Computed values

r2SCAN meta-GGA run on CdMg3O4 (Pmm2) finished: heat of formation = -2.45 eV atom⁻¹
r2SCAN meta-GGA run on Sr2FeCuP2 (P-6m2) (remark: not the ground state) finished: heat of formation = -0.78 eV atom⁻¹
HSE06 hybrid DFT run on Ag2CuAl4 (R3m) finished: heat of formation = -0.06 eV atom⁻¹
GGA-PBEsol run on Cu2CdSnO4 (Imm2) (remark: not the ground state; doubtful) finished: heat of formation = -0.74 eV atom⁻¹
GGA-PBEsol run on Ga2B2NP3 (P3m1) finished: heat of formation = 0.16 eV atom⁻¹
MACE-MPA-0 (machine-learned potential) run on Mn4FeRu3Ni4Ga4 (P-43m) finished: heat of formation = -0.22 eV atom⁻¹
PET-OMAD-S (machine-learned potential) run on In4GaP3As2 (Imm2) finished: heat of formation = -0.22 eV atom⁻¹
GGA-PBEsol run on PtAu2Ag4 (Cmmm) finished: heat of formation = 0.02 eV atom⁻¹
r2SCAN meta-GGA run on NbV2Si6 (C222) finished: heat of formation = -0.46 eV atom⁻¹
r2SCAN meta-GGA run on ordered inverse spinel zinc orthotitanate finished: heat of formation = -2.39 eV atom⁻¹ [observed: formation enthalpy = -1649.8 kJ/mol (tetragonal, 298 K)]
PET-MAD-S 1.6 (machine-learned potential) run on Sc3C2 (P-3m1) (remark: doubtful: it relaxed to a cell whose proportions differ from the given one's by over 8%) finished: heat of formation = -0.63 eV atom⁻¹
MACE-MPA-0 (machine-learned potential) run on VCu2 (Cmcm) finished: heat of formation = 0.14 eV atom⁻¹
r2SCAN meta-GGA run on IrAuCd2In2 (P4/mmm) finished: heat of formation = -0.16 eV atom⁻¹
r2SCAN meta-GGA run on Ni10Au2In3Bi (Pmmm) finished: heat of formation = 0.03 eV atom⁻¹
PET-OMat-S (machine-learned potential) run on Pt6Al (R-3) finished: heat of formation = -0.26 eV atom⁻¹
optB88-vdW run on La2Ru3CoZn4 (P-4m2) (remark: doubtful: it includes the strain energy of another functional's geometry) finished: heat of formation = -0.06 eV atom⁻¹
PET-OMAD-S (machine-learned potential) run on Zr4Pt4SiGe3 (Pm) finished: heat of formation = -1.11 eV atom⁻¹
r2SCAN meta-GGA run on Ca2NiGa3Al4 (P-4m2) finished: heat of formation = -0.39 eV atom⁻¹
mBEEF run on CuS2C2O6F6 (P-1) (remark: doubtful: it includes the strain energy of another functional's geometry) finished: heat of formation = -1.52 eV atom⁻¹
AM05 run on BiTlF6 (R-3) finished: heat of formation = -2.02 eV atom⁻¹
TM run on Cu4AuSn (C2) (remark: doubtful: it includes the strain energy of another functional's geometry) finished: heat of formation = -0.05 eV atom⁻¹
SOGGA11 run on Zr4Ti2MoBi (Amm2) (remark: doubtful: it includes the strain energy of another functional's geometry) finished: heat of formation = -0.11 eV atom⁻¹
MACE-MPA-0 (machine-learned potential) run on Cu3TlS6 (Cmmm) finished: heat of formation = 0.02 eV atom⁻¹
r2SCAN+rVV10 run on TaVSn2Se8 (P-1) finished: heat of formation = -0.63 eV atom⁻¹